HSE run on Fe8N [I4/mmm], (101) face, 4.1 Å thick film finished: calculated electronic band gap = 0.00 eV
SevenNet-0 (machine-learned potential) run on NaCaCoH6 [F-43m], (110) face, 4.9 Å thick film finished: E_surf = 0.37 J/m²
r²SCAN run on Hf2Mo3Cr [R-3m], neutral Mo_Cr, periodic cell with 24 atoms finished: density of states N(E) averaged over approximately E_F ± 0.4 eV = 0.566 states/eV per atom
HSE06+D3(BJ) run on PtV2Te6 [C2/m], nanosheet, thickness 1 layer (remark: doubtful: it includes the strain energy of another functional's geometry) finished: enthalpy of formation = -0.25 eV/atom
HSE run on HfV3C4 [R-3m], (11-20) face, 7.5 Å thick film finished: work function Φ = 3.84 eV
HISS run on Zr6AlO [R-3], neutral V_O, periodic cell with 32 atoms finished: density of states N(E) averaged over approximately E_F ± 0.4 eV = 0.643 states/eV per atom
r²SCAN run on CaMnSb2 [P4/nmm], neutral Sb vacancy (8-fold site), 32-atom cell (remark: not the ground state) finished: mean outward relaxation of the nearest neighbours around the defect = -0.038 Å, greatest distance moved by any host atom = 0.090 Å
rev-vdW-DF2 run on Al3Sc6InGa2N12 [P-1] (remark: doubtful: the cell isn't fully relaxed) finished: volume = 10.5 A^3/atom
HSE run on RbSbS2 [P-1], (010) face, 9.2 Å thick film finished: calculated electronic band gap = 2.66 eV
GGA-PBEsol run on Ta2CN [P3m1] finished: volume = 13.3 A^3/atom
LDA run on MgLaSn [P4/nmm] finished: density of states N(E) averaged over approximately E_F ± 0.2 eV = 0.966 states/eV per atom
HSE run on AuSnAs [C2], (100) face, 6.7 Å thick film (remark: doubtful: it includes the strain energy of another functional's geometry) finished: E_surf = 0.39 J/m²
TASK run on WIr, (110) film, about 8 Å thick finished: density of states N(E) averaged over approximately E_F ± 0.2 eV = 0.723 states/eV per atom
vdW-DF-cx run on Ba3Al5 [P63/mmc] finished: density of states N(E) averaged over approximately E_F ± 0.4 eV = 0.494 states/eV per atom
GGA-PBEsol run on MgHf2Ni2 [P4/mbm], (100) surface, 7.2 Å film finished: density of states N(E) averaged over approximately E_F ± 0.2 eV = 0.805 states/eV per atom
GGA-PBEsol run on cubic perovskite BaMoO3, Mn_Mo, 1 out of 8 (remark: doubtful) finished: near-E_F spin polarization = 10.10 %